compound	space group	functional	remark	net magnetization [μ_B/atom]
Cd5OS4	I-4m2	r²SCAN+D4	-	0.00
Sr2Ta8O11	I4/mmm	r2SCAN	-	0.00
YAgBi2	P4/nmm	r²SCAN+rVV10	-	0.00
Sr2Ga	C2/m	r²SCAN+rVV10	-	0.00
Ca2LaAgF8	I4/mmm	r2SCAN	-	0.00
Li2NiO3	C2/m	r²SCAN+U	-	0.00
K2Se2	P-62m	r²SCAN+rVV10	-	0.00
Cd2BeO3	Cmc21	r2SCAN	-	0.00
Mg3Ag2Hg	P-3m1	r²SCAN+rVV10	-	0.00
Li2TiVO5	P4/nmm	r²SCAN+U	the magnetic order is undecided	0.00
Sr3As4	Fdd2	r²SCAN+rVV10	-	0.00
Gd2AgSi3	Fddd	r²SCAN+rVV10	the magnetic order is undecided	0.00
Ba7B4Se13	C2/c	r²SCAN+rVV10	-	0.00
NiV2O6	P-1	r2SCAN	-	0.00
ZrPtAl	P-62m	r²SCAN+rVV10	-	0.00
Nb2C	P-3m1	r2SCAN	-	0.00
olivine LiNiPO4	-	r²SCAN+rVV10	-	0.00
Sr2Ge2Se5	P21/c	r2SCAN	-	0.00
Mg8Sn8Sb15S	C2	HSEsol	-	0.00
Hf7SiO16	P1	r2SCAN	-	0.00
CsCu2Se3	C2/m	r²SCAN+rVV10	-	0.00
ScNbNi6	P63/mmc	r2SCAN	-	0.00
V5Se8	C2/m	r2SCAN	-	0.69
InGaO2	R32	r2SCAN	-	0.00
Ta2NbPt3	Pmma	r2SCAN	-	0.00
BaTiN2	P21/c	r2SCAN	-	0.00
Tl2Hf(BO3)2	R-3m	r²SCAN+rVV10	-	0.00
Mn2ZnN	P21/m	r2SCAN	-	0.00
KPrO2	R-3m	r2SCAN	4f moments left out	0.00
Ti4MoGe3	P6322	r2SCAN	-	0.00
PbAc4Se3	I4/mmm	r²SCAN+rVV10	-	0.00
Ca6Ag16N	Im-3m	r2SCAN	-	0.00